{"compound": "trigonal Sr2H2O2ClBr", "space_group": "P3m1", "method": "SCAN", "hole effective mass (harmonic mean over directions) [m_0]": 1.440, "median photon energy hν for optical transitions [eV]": 10.12}
{"compound": "SnSeS", "space_group": "P3m1", "system": "4 + 4 superlattice", "method": "r2SCAN+D3(BJ)", "hole effective mass (harmonic mean over directions) [m_0]": 0.574}
{"compound": "orthorhombic Ca2PN3", "space_group": "Cmc21", "method": "DFT (r2SCAN)", "hole effective mass (harmonic mean over directions) [m_0]": 1.691, "median photon energy hν for optical transitions [eV]": 8.237}
{"compound": "Ba2Mg2BiSbH2", "space_group": "P21/m", "system": "2 + 2 superlattice", "method": "DFT-PBEsol", "hole effective mass (harmonic mean over directions) [m_0]": 0.286}
{"compound": "orthorhombic InBAl4P2Sb4", "space_group": "Pmm2", "system": "1/1 superlattice", "method": "hybrid DFT (HSE06)", "remark": "doubtful: the gap is so narrow that the bands may be inverted", "hole effective mass (harmonic mean over directions) [m_0]": 0.301}
{"compound": "Ga2Bi2SeS", "space_group": "Cm", "system": "1 + 1 superlattice", "method": "r2SCAN+D3(BJ)", "hole effective mass (harmonic mean over directions) [m_0]": 0.207}
{"compound": "trigonal Ag2AlGaS4", "space_group": "P3m1", "system": "1/1 superlattice", "method": "DFT-PBEsol", "hole effective mass (harmonic mean over directions) [m_0]": 0.614, "modulus of rigidity (Hill average) [GPa]": 31.19, "Hill-averaged Young's modulus [GPa]": 83.55, "second-order elastic constant C11 [GPa]": 126.6, "second-order elastic constant C12 [GPa]": 56.17, "second-order elastic constant C13 [GPa]": 58.50}
{"compound": "monoclinic K2ZrTiO6", "space_group": "P2/m", "system": "2/2 superlattice", "method": "hybrid DFT (HSE06)", "remark": "doubtful", "hole effective mass (harmonic mean over directions) [m_0]": 4.267}
{"compound": "triclinic InAl2GaAsPSb2", "space_group": "P1", "system": "1/1 superlattice", "method": "DFT-PBEsol", "hole effective mass (harmonic mean over directions) [m_0]": 0.143}
{"compound": "rhombohedral Cs2KCu3AsP", "space_group": "R3m", "method": "DFT (r2SCAN)", "hole effective mass (harmonic mean over directions) [m_0]": 1.420}
{"compound": "orthorhombic RbKO2", "space_group": "Aem2", "system": "1/1 superlattice", "method": "DFT-PBEsol", "remark": "doubtful", "hole effective mass (harmonic mean over directions) [m_0]": 6.362}
{"compound": "orthorhombic CaSnO3", "space_group": "Cmcm", "method": "TPSS", "remark": "doubtful", "hole effective mass (harmonic mean over directions) [m_0]": 1.240}